B20 RuGe [No. 198], [110] axis strained uniaxially by -1% by r²SCAN -> lowest zone-centre optic mode frequency (negative when imaginary) 119.7 cm-1
TeS2 [P41212] by GGA-PBEsol -> lowest zone-centre optic mode frequency (negative when imaginary) 49.12 cm-1
SrCaCu₂ [No. 38] by PET-OMat-S (machine-learned potential) -> lowest zone-centre optic mode frequency (negative when imaginary) 100.0 cm-1
Na₂AcYS₄ [No. 10], under 6 GPa by PET-MAD-S 1.6 (machine-learned potential) -> lowest zone-centre optic mode frequency (negative when imaginary) 59.92 cm-1
rock salt titanium nitride [No. 225], biaxially strained by +2% in the (111) plane, cell otherwise fixed by GFN1-xTB (tight binding) -> lowest zone-centre optic mode frequency (negative when imaginary) 251.5 cm-1
zinc blende ZnSe, sheared by +2.25% between the [110] and [001] axes by GGA-PBEsol -> lowest zone-centre optic mode frequency (negative when imaginary) 207.8 cm-1, average κL at room temperature 19.31 W/m·K, directionally averaged lattice thermal conductivity at room temperature without isotope scattering 20.32 W/m·K; vs lab value: unstrained ZnSe (F-43m): thermal conductivity 0.19 W/(cm K), or 19 W/(m K) (298 K)
AlB2-type hafnium diboride [No. 191], [11̄00] axis strained uniaxially by +1% by r²SCAN -> lowest zone-centre optic mode frequency (negative when imaginary) 439.1 cm-1
NiCu₄ [No. 87], lattice fixed to that of PdCu₄ by PET-OMat-S (machine-learned potential) -> lowest zone-centre optic mode frequency (negative when imaginary) 134.4 cm-1
YTiIr₂ [No. 123] by GGA-PBEsol -> lowest zone-centre optic mode frequency (negative when imaginary) 87.56 cm-1, phonon-limited basal-plane resistivity at room temperature 34.20 micro-ohm cm, c-axis ρe-ph at room temperature 29.36 micro-ohm cm, λep 0.737, average distance an electron travels between collisions at room temperature 5.023 nm
CaMo₂O₄ [No. 141], [100] axis strained uniaxially by +3.6% by GGA-PBEsol -> lowest zone-centre optic mode frequency (negative when imaginary) -317.4 cm-1
TiRh5 [Cmmm], +2% uniaxial strain along [001], other dimensions held by HSE06 -> lowest zone-centre optic mode frequency (negative when imaginary) 121.2 cm-1
SiH3I [Pmn21], at 3 GPa by LDA -> lowest zone-centre optic mode frequency (negative when imaginary) 64.01 cm-1
Ca₂IrZnC [No. 123] by SOGGA -> lowest zone-centre optic mode frequency (negative when imaginary) -30.04 cm-1
Na2TlInBr4 [P2/m] by HSE06 -> lowest zone-centre optic mode frequency (negative when imaginary) 28.73 cm-1
YP5 [P21/m], +1.6% uniaxial strain along [010] by HSE06 -> lowest zone-centre optic mode frequency (negative when imaginary) 105.2 cm-1
Zr₂N [No. 141] by HSE06 -> lowest zone-centre optic mode frequency (negative when imaginary) 165.1 cm-1
BaSrCaFeO₆ [No. 216] by GGA-PBEsol -> lowest zone-centre optic mode frequency (negative when imaginary) -53.30 cm-1
L12 MnNi3 [Pm-3m], +0.8% biaxial strain in the (001) plane by MEAM (force field) -> lowest zone-centre optic mode frequency (negative when imaginary) 205.8 cm-1
Cu2In3 [P-3m1], on the lattice of Ni2In3 by r²SCAN -> lowest zone-centre optic mode frequency (negative when imaginary) 86.54 cm-1
TaMo₂Mn [No. 71] by HISS -> lowest zone-centre optic mode frequency (negative when imaginary) 159.3 cm-1
CuHg₂ScSe₄ [No. 82] by GGA-PBEsol -> lowest zone-centre optic mode frequency (negative when imaginary) 27.54 cm-1
VMnF₆ [No. 148] by r²SCAN (remark: not the ground state; doubtful: the run may have ended in a false, metastable or unconverged electronic or spin state) -> lowest zone-centre optic mode frequency (negative when imaginary) -876.5 cm-1
AgCuAl [No. 40] by PET-MAD-S 1.6 (machine-learned potential) -> lowest zone-centre optic mode frequency (negative when imaginary) 81.22 cm-1
RhAl₃ [No. 129] by GGA-PBEsol -> lowest zone-centre optic mode frequency (negative when imaginary) 62.62 cm-1